{"compound": "Sn_6 cluster on a 1T-SnS2 monolayer", "system": "most stable structure located, not reacted with the substrate", "method": "HSE06+D3(BJ)//r2SCAN+rVV10", "remark": "the same calculation in r2SCAN+rVV10 missed its lab check", "per-atom dissociation energy of the supported cluster into isolated adatoms [eV]": 0.67, "per-atom atomisation energy of the adsorbed cluster into gas-phase atoms, leaving the clean slab [eV]": 2.96, "energy required to break up into separate 4- and 2-atom clusters on the surface [eV]": 1.66}
{"compound": "α-Al2O3", "system": "vacancy-zinc pair (V_O–Zn_Al), charge state 0, total spin 1/2, approximate point group C1", "method": "r2SCAN on HSE06 geometries", "net unpaired spin on all aluminum atoms combined [electrons]": 0.39, "net unpaired spin on all oxygen atoms combined [electrons]": 0.34, "net unpaired spin on all zinc atoms combined [electrons]": 0.27}
{"compound": "tetragonal HfSiO4", "space_group": "I41/amd, tetragonal", "system": "substitutional vanadium on the hafnium site, charge 0, spin 1/2, about D2d symmetry, nucleus: V with 8 O at 2.05 to 2.17 Å, part of the defect and with the most spin", "method": "hybrid DFT (HSE06)", "remark": "transition-metal guests' couplings missed their lab check; the orbital term is left out, and may be large", "⁵¹V isotropic HFCC [MHz]": -150, "dipolar ⁵¹V hyperfine coupling T (A∥ = a_iso + 2T) [MHz]": -111}
{"compound": "amorphous In-Ga-O with In:Ga = 2:1", "system": "O atom (bonded to 2 In and 2 Ga; to 1 In and 2 Ga without the defect; 2.46 Å from the defect) at interstitial H (charge -1; as a hydroxyl; nearest metals Ga at 2.3 Å, Ga at 2.4 Å, In at 2.6 Å, In at 2.8 Å and Ga at 3.0 Å)", "method": "HSE06 on r2SCAN geometries", "remark": "such values missed their lab check; a learned potential made the glass; it may ionize in a larger cell; metals trap two of the electrons, and in HSE06 such forms are almost never as stable as charge +1; includes a lasting rearrangement of the glass", "¹⁷O C_Q [MHz]": 4.22}
{"compound": "baddeleyite (ZrO2)", "system": "strontium-nitrogen pair (Sr_Zr–N_O), charge +2, spin 1/2, on the O site with 3 Zr at a mean 2.09 Å, about C1 symmetry, nucleus: Zr with 6 O at 2.07 to 2.20 Å and 1 N at 2.41 Å, 2.41 Å from the atom with the most spin", "method": "hybrid DFT (HSE06)", "remark": "the isotropic part is numerically unsure by about 3 MHz; the isotropic part lacks core polarization", "isotropic ⁹¹Zr HFCC [MHz]": 7.10}
{"compound": "amorphous multicomponent oxide with In, Ga and Zn cations in a mole ratio of 2:3:1", "system": "Ga atom (bonded to 5 O; 3.93 Å from the defect) at an O vacancy (charge 0; the missing O was bonded to 1 In, 2 Ga and 1 Zn; nearest metals In at 1.6 Å, Ga at 1.7 Å, Ga at 2.3 Å, Zn at 2.8 Å and Ga at 3.4 Å)", "method": "LAK on r2SCAN geometries", "remark": "such values missed their lab check; a learned potential made the glass", "⁷¹Ga quadrupole coupling constant (C_Q) [MHz]": -13.2}
{"compound": "bare Ge(100), with buckled dimers (p(2×2))", "system": "band of the Mo-O stretch of O bonded to Mo (one mode per cell) at the reacting site after the step MoO2Cl* → MoO2* + Cl* (earlier: MoO2Cl2 dissociates at its bond to Cl), 1.3 nm² cell", "method": "DFT-PBEsol", "remark": "not checked against measurements; the product may have lower forms", "IR intensity per cell with the field normal to the surface [km/mol]": 4.1}
{"compound": "surface reaction CH3C(CH2)OH_ads → CH3C(CH)OH_ads + H_ads on RuAl(110), Al/Ru termination", "method": "optB88-vdW//rev-vdW-DF2", "remark": "not checked against measurements", "reaction energy with each species adsorbed separately [eV]": -0.38}
{"compound": "GaN", "system": "nitrogen-scandium pair (N_i–Sc_Ga), charge +2, spin 1/2, about Cs symmetry, nucleus: N with 3 Ga at 1.92 to 1.96 Å and 1 Sc at 2.03 Å, 2.8 Å from the atom with the most spin, mean of 2 alike", "method": "r2SCAN on HSE06 geometries", "remark": "in a test radical the isotropic part was over 25% off the all-electron value", "¹⁴N Fermi contact hyperfine constant [MHz]": 3.18, "axial part b of the ¹⁴N hyperfine interaction (A∥ = a_iso + 2b) [MHz]": 1.12}
{"compound": "initially bare 4H-SiC(11-20) after adsorption of 7.5 H per nm²", "system": "removal of one surface atom as SiH(g), 1.07 nm² surface cell", "method": "HSE06//r2SCAN+rVV10", "remark": "not checked against measurements; an upper bound", "removal energy at the easiest site found, with any ligands taken from the surface [eV]": 8.31}
{"compound": "α-quartz GeO2", "space_group": "P3121, trigonal", "system": "silicon-aluminum pair (Si_Ge–Al_Ge), charge +1, spin 1, about C1 symmetry, nucleus: O with 1 Si at 1.60 Å and 1 Ge at 1.76 Å, 5.33 Å from the atom with the most spin", "method": "DD-PBE0 on HSE06 geometries", "isotropic hyperfine parameter a for ¹⁷O [MHz]": -1.57, "anisotropic ¹⁷O hyperfine coupling constant b (A∥ = a + 2b) [MHz]": -5.46, "¹⁷O quadrupole coupling constant [MHz]": -6.40, "integrated spin magnetization in the atom's Voronoi volume [electrons]": 0.057}
{"compound": "reconstructed clean β-Si3N4(0001)", "system": "one impact of a neutral 50 eV Ar atom, along the surface normal, aimed 0.1 Å off the outermost atom (N), line of flight 0.10 Å from N at the top and 1.47 Å from Si 0.6 Å down from the top, substrate at 0 K, at maximum projectile force", "method": "r2SCAN molecular dynamics", "remark": "one trajectory, not a mean", "force experienced by the projectile [eV/Å]": 39.9, "d(projectile–nearest N) [Å]": 1.27, "projectile kinetic energy [eV]": 20.83}
{"compound": "aqueous cleavage of the Si-O bond of Si(OH)2-O in the ring Si(OH)2O(SiH2O)4 (a cluster model of SiO2) by HF with HCl", "system": "reactants plus 3 explicit H2O, preformed etchant complex conc. 1 M, associative mechanism", "method": "PBE0-D3(BJ)/SMD//B3LYP-D4", "remark": "this method missed its lab check; the change with temperature is unreliable", "log10 of the Eyring rate constant per bond (s⁻¹) at 80 °C and 1 M preassociated etchant": 1.9}
{"compound": "(2×2) phase of fcc-site O on Ir(111) at 1/4 ML coverage", "system": "C atom (in C3CoNO4; bonded to O and Co, and to Ir of the surface) of reacted Co(CO)3(NO) (split into C2CoNO3 (on Ir) and CO (on Ir and O)), θ = 0.98 nm⁻²", "method": "r2SCAN on r2SCAN+rVV10 geometries", "remark": "other products may be lower", "Q_Bader of C (ground state) [e]": 0.88, "final-state partial charge on C from Bader analysis, including the charge of the core hole [e]": 0.21, "increase in the adsorbate's Bader electron population with the core hole (an overestimate of the charge transfer)": 1.02}
{"compound": "gaseous BiBr2", "system": "name: bismuth dibromide", "method": "binary-encounter-Bethe (BEB) theory on G0W0 levels//ωB97X-D3(BJ)", "remark": "not checked against measurements", "electron-impact total ionization cross section (TICS) at 10 eV [Å²]": 0.305, "electron-impact total ionization cross section (TICS) at 12 eV [Å²]": 1.46, "electron-impact total ionization cross section (TICS) at 15 eV [Å²]": 4.28, "electron-impact total ionization cross section (TICS) at 20 eV [Å²]": 7.83, "electron-impact total ionization cross section (TICS) at 30 eV [Å²]": 11.8, "electron-impact total ionization cross section (TICS) at 50 eV [Å²]": 14.0}
{"compound": "reaction Ru(EtCp)(dmpd)* → Ru(EtCp)* + dmpd* on Ru(0001) precovered with 7.5 NH per nm²", "system": "1.59 nm² cell, dmpd: 2,4-dimethylpentadienyl", "method": "harmonic transition-state theory on RPBE//rev-vdW-DF2", "remark": "the layer has a lower arrangement that the search missed; DFT didn't follow the whole path; may be too fast, as any rise to the separated fragments isn't counted; the reactant is unbound in this method, so this means little", "log10 of the forward rate constant in s⁻¹ at 200 °C": -17.6, "log10 of the forward rate constant in s⁻¹ at 300 °C": -12.4, "log10 of the forward rate constant in s⁻¹ at 400 °C": -8.7}
{"compound": "a-WO3", "system": "one Ar atom, closest guest–host pair Ar···O at 3.40 Å, in one cell's bottleneck centred 3.4 Å from the nearest atom of the glass without the guest", "method": "r2SCAN+rVV10", "remark": "not checked against measurements; a learned potential made the glass; its cells are open ones, with large voids; one of the path's saddles is unconfirmed, so the barrier may be too low", "permeation barrier (highest point on the lowest-barrier path through the glass, relative to the free gas) [eV]": -0.11, "zero-point energy correction to the permeation barrier [eV]": 0.00}
{"compound": "otherwise clean (11-20)-oriented InN surface", "system": "reaction NH3(g) + CH3* → NH2* + CH4(g) (exchange with a surface group; the molecule's H atom bonds to the surface group's C atom, and the rest of the molecule stays on the surface) at a surface In atom, neighbouring N site occupied by H, cell area 1.40 nm²", "method": "RPBE//r2SCAN+rVV10", "remark": "not checked against measurements", "surface reaction barrier from the adsorbed reactant, E_act [eV]": 1.70, "transition-state energy relative to the separated reactants [eV]": 0.84, "activation energy of the reverse reaction starting from the adsorbed products [eV]": 0.70}
{"compound": "monoclinic YAl3N4", "space_group": "Cm, monoclinic", "system": "substitutional palladium on the aluminum site (Pd_Al), atomically ordered alloy, substitution at the 2a Wyckoff site, 4 neighbouring N atoms, average site–N distance 1.95 Å", "method": "hybrid DFT (HSE06)", "zero-phonon line for electron capture in charge state 0 [eV]": 2.02, "relaxation energy for electron capture in charge state 0 [eV]": 0.69, "avg. phonon energy (e⁻ capture at q = 0) [meV]": 72, "Huang–Rhys factor S (lower bound, electron capture, q = 0)": 9.6, "classical electron capture barrier ΔE_b (initial charge 0) [eV]": 0.63, "PL peak position for radiative electron capture by the 0 charge state [eV]": 1.32}
{"compound": "low-cristobalite SiO2 (101) facet terminated by single silanols at 4.9/nm²", "system": "Si atom (in C4H12NO3Si; bonded to H, O and N, and to O of the surface) of the adsorbed product of the step O-SiH2(NEt2)* + O3 → O-SiH(NEt2)(OOOH)* (earlier: SiH2(NEt2)2 binds at O-H and loses NEt2 as HNEt2), θ = 0.61 nm⁻²", "method": "PBEsol ΔSCF on r2SCAN+rVV10 geometries", "remark": "its lab check passed, but had no case like this; the product may have lower forms", "Si 2p3/2 core-level binding energy (CLBE, from the surface's pre-adsorption vacuum level, aligned to one measured peak) [eV]": 107.72, "XPS chemical shift of Si 2p3/2 from the substrate component [eV]": -0.68}
{"compound": "rutile SnO2", "space_group": "P42/mnm", "system": "Ga on Sn's site next to In on Sn's site, charge -1, spin 1/2, about Cs symmetry, nucleus: Ga with 6 O at 1.91 to 2.13 Å, part of the defect, 2.13 Å from the atom with the most spin", "method": "r2SCAN on HSE06 geometries", "remark": "the isotropic part lacks core polarization; in a test radical the isotropic part was over 25% off the all-electron value", "⁶⁹Ga isotropic hyperfine coupling [MHz]": -39.9, "anisotropic part (A∥ − a_iso)/2 of the ⁶⁹Ga hyperfine interaction [MHz]": 0.45}
{"compound": "Si", "system": "tellurium-tellurium pair (Te_Si–Te_Si), total magnetic moment 0 μB for q = +2 and 1 μB for q = +1", "method": "HISS", "remark": "it has rearranged away from the named sites; such values missed their lab check", "lattice relaxation energy in charge state +2, starting from the relaxed structure of charge state +1 [eV]": 0.03, "Huang–Rhys factor S for relaxation in charge state +2 from the geometry of charge state +1": 2.2, "effective phonon energy ħΩ in charge state +2, along the +2/+1 configuration coordinate [meV]": 16, "lattice relaxation energy in charge state +1, starting from the relaxed structure of charge state +2 [eV]": 0.03, "Huang–Rhys factor S for relaxation in charge state +1 from the geometry of charge state +2": 2.0, "effective phonon energy ħΩ in charge state +1, along the +2/+1 configuration coordinate [meV]": 15}
{"compound": "intergranular diffusion of Ti along the Σ5 (210)[001] symmetrical tilt boundary in fcc Cu", "method": "DFT (r2SCAN)", "remark": "this method missed its lab check", "energy of the segregated solute minus that at its most stable site in bulk Cu [eV]": -0.39}
{"compound": "hexagonal WSe2", "space_group": "P63/mmc, hexagonal", "system": "2H, uniaxial tensile stress along [10-10]", "method": "rev-vdW-DF2", "true tensile stress at 15% strain [GPa]": 17.6, "true tensile stress at 17.5% strain [GPa]": 19.2, "true tensile stress at 20% strain [GPa]": 20.5, "true tensile stress at 22.5% strain [GPa]": 21.6, "true tensile stress at 25% strain [GPa]": 22.4, "true tensile stress at 27.5% strain [GPa]": 22.8}